Computed values

According to DFT-HSE06, a V_O + NH complex near the a-HfO2/a-In2O3 interface (z = 5.4 Å into amorphous HfO2, with z = 0 at interface 1) (remark: one site in one model; shallow levels aren't counted; the passivant doesn't stay bonded at the defect; includes a wider rearrangement of the stack; a more oxidized form may be more stable; its depth differs with its charge) has a stable charge with the Fermi level at the VBM of amorphous In2O3 of 6 e.